DFT results

ZnO, vacancy–vacancy defect pair (V(O)–V(O)), charge +1, spin 1/2, about C1 symmetry, nucleus: Zn with 3 O at 1.94 to 1.95 Å, with the most spin
functional: hybrid DFT (HSE06)
remark: this charge is never the stable one
⁶⁷Zn electric quadrupole coupling e²qQ/h: 38.5 MHz
electric field gradient asymmetry parameter: 0.09
atomic spin population (Voronoi partitioning): 0.189 electrons
integrated s spin density inside the atomic PAW sphere: 0.024 electrons
spin-up minus spin-down p occupation in the atom's PAW sphere: 0.031 electrons
d-projected spin magnetization within the atom's PAW sphere: 0.005 electrons

InGaZnO4 in #10, nitrogen–tin defect pair (N(O)–Sn(Ga)), Ga and Zn ordered in rows, charge +1, spin 1/2, on the O site with 2 Ga and 2 Zn at a mean 2.03 Å, about C1 symmetry, nucleus: Zn with 4 O at 1.93 to 2.04 Å, 2.52 Å from the atom with the most spin
functional: hybrid DFT (HSE06)
remark: the sign means little, as η is near 1
⁶⁷Zn electric quadrupole coupling e²qQ/h: 10.5 MHz
electric field gradient asymmetry parameter: 0.95